Calculated properties

According to HSEsol, Hf4Se in I-42d has a near-Fermi-level density of states (DOS, window half-width ≈ 0.2 eV) of 0.183 states/eV per atom.
At the DFT-r2SCAN level, a V_Ge⁰ center (9-fold site) in Sr2PdGe2 in C2/m (30-atom supercell, referenced to the pure elements) shows a formation enthalpy of 1.54 eV.